Simulation summary

Co3Al2Si in P4/mmm by DFT-r2SCAN → largest local moment 0.69 Bohr magnetons, μ0M 0.25 T, modulus of the electron spin polarization P(EF) 62 %, energy by which FM order is favored over the best competing order 13 meV per magnetic atom
NiVTe2 in P-3m1 by DFT-r2SCAN (remark: the magnetic order is undecided) → largest local moment 2.43 Bohr magnetons, μ0M 0.00 T, modulus of the electron spin polarization P(EF) 0.00 %
BaMn2(PO4)2 in R-3 by r2SCAN+U → largest local moment 4.22 Bohr magnetons, μ0M 0.00 T, energy by which FM order is favored over the best competing order -77 meV per magnetic atom
MnNi6As in P4/mmm by DFT-r2SCAN → largest local moment 3.57 Bohr magnetons, μ0M 0.91 T, modulus of the electron spin polarization P(EF) 28 %, energy by which FM order is favored over the best competing order 33 meV per magnetic atom
Ce3GeTe2 in C2/m by DFT-r2SCAN (remark: the magnetic order is undecided) → largest local moment 1.05 Bohr magnetons, μ0M 0.07 T, modulus of the electron spin polarization P(EF) 17 %, energy by which FM order is favored over the best competing order -8 meV per magnetic atom
TiAu2 in I4/mmm by DFT-r2SCAN → largest local moment 0.66 Bohr magnetons, μ0M 0.00 T, modulus of the electron spin polarization P(EF) 0.00 %, energy by which FM order is favored over the best competing order -19 meV per magnetic atom
DyCrTeO6 in P-31c by r2SCAN+U (remark: 4f moments left out) → largest local moment 2.42 Bohr magnetons, μ0M 0.00 T, energy by which FM order is favored over the best competing order -5 meV per magnetic atom
Sr2FeO3 in Immm by DFT-r2SCAN → largest local moment 3.30 Bohr magnetons, μ0M 0.00 T, energy by which FM order is favored over the best competing order -120 meV per magnetic atom; vs lab value: Sr2FeO3 (phase not stated): ordered moment 3.1 μB (for Fe)
Ti2VO5 in Cmcm by r2SCAN+U → largest local moment 1.78 Bohr magnetons
BaCa2RhO5 in Immm by DFT-r2SCAN → largest local moment 0.41 Bohr magnetons, μ0M 0.00 T, energy by which FM order is favored over the best competing order -8 meV per magnetic atom
Nd2Co2SiC in Immm by DFT-r2SCAN (remark: 4f moments left out) → largest local moment 0.77 Bohr magnetons, μ0M 0.00 T, modulus of the electron spin polarization P(EF) 0.00 %, energy by which FM order is favored over the best competing order -22 meV per magnetic atom
CoRu8 in I4/mmm by DFT-r2SCAN (remark: the magnetic order is undecided) → largest local moment 1.90 Bohr magnetons, μ0M 0.21 T, modulus of the electron spin polarization P(EF) 17 %, energy by which FM order is favored over the best competing order 3 meV per magnetic atom
Ni5GeO4(BO3)2 in Pmc21 by r2SCAN+U (remark: the magnetic order is undecided) → largest local moment 1.68 Bohr magnetons, μ0M 0.14 T, energy by which FM order is favored over the best competing order -22 meV per magnetic atom
NaSrVF6 in P212121 by r2SCAN+U (remark: the magnetic order is undecided) → largest local moment 1.53 Bohr magnetons, μ0M 0.18 T, energy by which FM order is favored over the best competing order 0.0 meV per magnetic atom
Mg3TcN4 in Pmn2_1 by DFT-r2SCAN → largest local moment 0.48 Bohr magnetons, μ0M 0.11 T, modulus of the electron spin polarization P(EF) 100 %, energy by which FM order is favored over the best competing order 14 meV per magnetic atom
RuBe2 in P63/mmc by DFT-r2SCAN (remark: the magnetic order is undecided) → largest local moment 0.32 Bohr magnetons, μ0M 0.13 T, modulus of the electron spin polarization P(EF) 18 %, energy by which FM order is favored over the best competing order 1 meV per magnetic atom
In4SbS8 in Cm by r2SCAN+rVV10 (remark: the magnetic order is undecided) → largest local moment 0.21 Bohr magnetons, μ0M 0.04 T, modulus of the electron spin polarization P(EF) 24 %, energy by which FM order is favored over the best competing order 0.0 meV per magnetic atom
Ba3SrY8Cu4O20 in Pm by r2SCAN+U → largest local moment 0.66 Bohr magnetons, μ0M 0.00 T, energy by which FM order is favored over the best competing order -5 meV per magnetic atom
MgTiIn2 in P4/mmm by r2SCAN+rVV10 → largest local moment 0.97 Bohr magnetons, μ0M 0.00 T, modulus of the electron spin polarization P(EF) 0.00 %, energy by which FM order is favored over the best competing order -20 meV per magnetic atom
MnFeAl in P6_3/mmc by DFT-r2SCAN → largest local moment 3.48 Bohr magnetons, μ0M 1.73 T, modulus of the electron spin polarization P(EF) 41 %, energy by which FM order is favored over the best competing order 27 meV per magnetic atom
ThMn2Ge2 in I4/mmm by DFT-r2SCAN → largest local moment 3.60 Bohr magnetons, μ0M 0.00 T, modulus of the electron spin polarization P(EF) 0.00 %, energy by which FM order is favored over the best competing order -135 meV per magnetic atom; vs lab value: ThMn2Ge2 (phase not stated): ordered moment 1.8 μB (for Mn, 80 K, approximate, common to the compound series, neutron diffraction)
Ce2ThS3 in P-3m1 by DFT-r2SCAN → largest local moment 0.97 Bohr magnetons, μ0M 0.00 T, modulus of the electron spin polarization P(EF) 0.00 %, energy by which FM order is favored over the best competing order -8 meV per magnetic atom
Mg3MnO4 in R-3m by r2SCAN+U → largest local moment 4.23 Bohr magnetons, μ0M 0.00 T, energy by which FM order is favored over the best competing order -52 meV per magnetic atom
Sc2VIr5B2 in P4/mbm by DFT-r2SCAN → largest local moment 1.17 Bohr magnetons, μ0M 0.00 T, modulus of the electron spin polarization P(EF) 0.00 %, energy by which FM order is favored over the best competing order -9 meV per magnetic atom
Zr3AlO in Pm-3m by DFT-r2SCAN (remark: the magnetic order is undecided) → largest local moment 0.09 Bohr magnetons, μ0M 0.10 T, modulus of the electron spin polarization P(EF) 5 %, energy by which FM order is favored over the best competing order 1 meV per magnetic atom
SnVO4 in Cmmm by r2SCAN+U → largest local moment 0.83 Bohr magnetons, μ0M 0.18 T, energy by which FM order is favored over the best competing order 1 meV per magnetic atom
La5V2O12 in C2 by r2SCAN+U (remark: the magnetic order is undecided) → largest local moment 0.75 Bohr magnetons, μ0M 0.04 T, energy by which FM order is favored over the best competing order 0.0 meV per magnetic atom
Tm5Sb2 in Cmcm by r2SCAN+rVV10 (remark: 4f moments left out; the magnetic order is undecided) → largest local moment 0.16 Bohr magnetons, μ0M 0.01 T, modulus of the electron spin polarization P(EF) 6 %, energy by which FM order is favored over the best competing order 0.0 meV per magnetic atom
Ca3Au in Pm-3m by DFT-r2SCAN → largest local moment 0.12 Bohr magnetons, μ0M 0.00 T, modulus of the electron spin polarization P(EF) 0.00 %, energy by which FM order is favored over the best competing order -17 meV per magnetic atom
Sc2CoGeSi in C2/m by DFT-r2SCAN (remark: the magnetic order is undecided) → largest local moment 0.74 Bohr magnetons, μ0M 0.00 T, modulus of the electron spin polarization P(EF) 0.00 %, energy by which FM order is favored over the best competing order -1 meV per magnetic atom
Sc3ZrO in Cm by DFT-r2SCAN → largest local moment 0.52 Bohr magnetons, μ0M 0.00 T, modulus of the electron spin polarization P(EF) 0.00 %, energy by which FM order is favored over the best competing order -21 meV per magnetic atom
La2Fe2S5 in Cmc21 by DFT-r2SCAN → largest local moment 3.39 Bohr magnetons, μ0M 0.00 T, energy by which FM order is favored over the best competing order -13 meV per magnetic atom